DFT results

Task: estimate the r²SCAN result for the Fe3MnPtNi(110) surface (P4mm) (5.4-Å-thick slab).
Answer: work function Φ 4.66 eV

Q: What does PBE give for the (110) surface of CoAu (P4/mmm) (3.9 Å film)?
A: The work function Φ is 5.07 eV.

Q: What does PBEsol give for the WPt3(100) surface (I4/mmm) (5.9-Å-thick slab)?
A: The work function Φ is 5.42 eV.

Task: estimate the LDA result for the (010) surface of TiSi (Cmmm) (8.1 Å film).
Answer: work function Φ 3.85 eV

Q: What does PBEsol give for the (100) surface of Cu3Al2 (C2/m) (7.1 Å film)?
A: The work function Φ is 4.46 eV.

Task: estimate the PBEsol result for the SnGe4C(11-20) surface (P3m1) (7.7-Å-thick slab).
Answer: work function Φ 4.25 eV

Task: estimate the PBEsol result for the (100) surface of Lu2Pd2Pb (P4/mbm) (11.5 Å film).
Answer: work function Φ 3.32 eV

Task: estimate the PBEsol result for the (100) surface of AgCuPdSn (Pmn21) (4.5 Å film).
Answer: work function Φ 4.48 eV

Q: What does optB88-vdW give for the Ti6CN5(010) surface (C2/m) (9.0-Å-thick slab)?
A: The work function Φ is 3.05 eV.

Task: estimate the r²SCAN result for Sb substituting for Hf in a sheet of HfTiSe4 (1 in 6).
Answer: work function Φ 5.83 eV

Task: estimate the PBE+D3(BJ) result for a sheet of HfZrSe2Te2 (Pm) (1 layer).
Answer: work function Φ 4.81 eV

Task: estimate the PBE result for the (100) surface of InBi (P4/nmm) (9.9 Å film).
Answer: work function Φ 3.96 eV